First-principles data

(112̄0)-oriented hexagonal ordered Hf₀.₅Ti₀.₅N surface (No. 187), 6.1 Å thick by PBEsol => surface energy 2.89 J/m²
(101̄1)-oriented trigonal Fe₂Ni surface (No. 164), 9.9 Å thick by PBEsol => surface energy 2.43 J/m²
zinc-blende InSb (F-43m), (110) surface, 11.4 Å film by r²SCAN (remark: doubtful: it includes the strain energy of another functional's geometry) => surface energy 0.45 J/m²
(001)-oriented tetragonal WSi₂ surface, 15.7 Å thick by r²SCAN (remark: doubtful: it includes the strain energy of another functional's geometry) => surface energy 2.65 J/m²
(001)-oriented monoclinic Ni₃In₂Bi₂ surface (No. 12), 10.2 Å thick by PET-OMat-S (machine-learned potential) => surface energy 0.68 J/m²
karrooite (MgTi₂O₅), (001) facet, 15.0 Å thick by WC (remark: doubtful: it includes the strain energy of another functional's geometry) => surface energy 1.37 J/m²
(100)-oriented rocksalt GeTe surface (No. 225), 6.0 Å thick by PBE (remark: doubtful: it includes the strain energy of another functional's geometry) => surface energy 0.08 J/m²
(010)-oriented monoclinic Ga₂Se₃ surface, 5.8 Å thick by PET-OMAD-S (machine-learned potential) => surface energy 0.35 J/m²
(110)-oriented chalcopyrite MgSnAs₂ surface, 6.5 Å thick by MACE-MPA-0 (machine-learned potential) => surface energy 0.51 J/m²
(100)-oriented orthorhombic ordered Cd₀.₅Hg₀.₅S surface (No. 29), 10.8 Å thick by r²SCAN => surface energy 0.29 J/m²
(112̄0)-oriented trigonal Cd₂AsBr surface (No. 156), 8.3 Å thick by MACE-MPA-0 (machine-learned potential) => surface energy 0.23 J/m²
(110)-oriented Cu surface, 7.5 Å thick by MACE-MPA-0 (machine-learned potential) => surface energy 1.51 J/m²; vs measured: Cu (Fm-3m): mean surface energy = 1.725 J/m² (crystal-vapour)
(001)-oriented pyrite-type IrO₂ surface, 4.9 Å thick by revPBE (remark: doubtful: it includes the strain energy of another functional's geometry) => surface energy 1.36 J/m²
(101̄0)-oriented wurtzite AlAs surface (No. 186), 10.4 Å thick by PBEsol => surface energy 0.71 J/m²
(010)-oriented monoclinic IrPtGeSi surface (No. 11), 7.2 Å thick by LDA (remark: doubtful: it includes the strain energy of another functional's geometry) => surface energy 2.18 J/m²
(110)-oriented tetragonal LaIrP surface (No. 109), 7.3 Å thick by r²SCAN => surface energy 1.15 J/m²